{"formula": "Sr₇LaTa₆V₂O₂₄", "sg": "R32, rhombohedral", "xc": "DFT (r2SCAN)", "mean atomic volume [A^3/atom]": 13}
{"formula": "Sc3Se2S2", "sg": "C2/m", "case": "(201) surface", "xc": "DFT (r2SCAN)", "surface energy [J/m^2]": 0.6}